| Formula | Symmetry | Theory | Remark | ΔH$_{f}$ [eV per atom] | expt. |
|---|---|---|---|---|---|
| ordered Sn$_{0.5}$Si$_{0.5}$O$_{2}$ | P321 | MS2 | doubtful: it includes the strain energy of another functional's geometry | -2.13 | - |
| ordered Ta$_{0.5}$Nb$_{0.5}$P | Pc | r²SCAN+SOC | doubtful: it includes the strain energy of another functional's geometry | -1.07 | - |
| indium gallium aluminum phosphide (In$_{2}$GaAl$_{3}$P$_{6}$) | Cm | DFT (PBEsol) | - | -0.41 | - |
| scandium niobium carbide (ScNbC$_{2}$) | R$\bar{3}$m | DFT (PBE) | - | -0.68 | - |
| Nb3Ir | Pm-3n | r2SCAN meta-GGA | - | -0.49 | - |
| K2AgInCl6 | Fm-3m | PET-OMAD-S (machine-learned potential) | - | -1.36 | - |
| 2H-GaSb | - | PET-OMAD-S (machine-learned potential) | - | -0.12 | GaSb (zincblende, F-43m): formation enthalpy -44 kJ/mol, or -0.228 eV/atom (298 K) |
| Ga$_{2}$Se$_{2}$S | P1 | PBE+D4 | doubtful: it includes the strain energy of another functional's geometry | -0.64 | - |
| YAgF4 | R-3m | DFT (PBE) | - | -3.04 | - |
| zirconium molybdenum telluride (ZrMoTe$_{4}$) | P2$_{1}$/m | DFT-LDA | doubtful: it includes the strain energy of another functional's geometry | -0.50 | - |
| Si5GeN8 | Cc | MACE-MPA-0 (machine-learned potential) | - | -0.99 | - |
| sodium tantalum niobium oxide (Na$_{2}$TaNbO$_{6}$) | R3 | r2SCAN meta-GGA | - | -2.82 | - |
| Sb$_{4}$AsTe$_{4}$Br | Cm | vdW-DF-cx | doubtful: it includes the strain energy of another functional's geometry | -0.15 | - |
| FeOCl-type TiNI | - | DFT-LDA | - | -1.63 | - |
| PtSeTe | P3m1 | DFT (PBE) | doubtful: it includes the strain energy of another functional's geometry | -0.33 | - |
| Ga$_{6}$Te$_{4}$SeS | Cm | DFT-LDA | doubtful: it includes the strain energy of another functional's geometry | -0.39 | - |